Crystal & Symmetry & System & Functional & Remark & κ$_{ph}$ (T = 300 K, n$_{def}$ = 1 × 10¹⁷ cm⁻³) [W m-1 K-1] & Lattice thermal conductivity at room temperature for a defect concentration of 1 × 10¹⁸ cm⁻³ [W m-1 K-1] & Lattice thermal conductivity at room temperature for a defect concentration of 1 × 10¹⁹ cm⁻³ [W m-1 K-1] & κ$_L$ at room temperature with 1 × 10²⁰ defects/cm³ [W m-1 K-1] \\
\hline
4H-silicon carbide & No. 186 & substitutional In impurity at the Si site, 4H, hexagonal silicon site, -1 charge state, electron-phonon scattering neglected, isotropic average & PBEsol (partly with r2SCAN force constants) + T-matrix and Boltzmann transport & the same calculation in r2SCAN missed its lab check on dopants that give free carriers; the defect's scattering is probably a little low; from a small supercell, whose images affect the defect strongly & 419 & 382 & 292 & 157 \\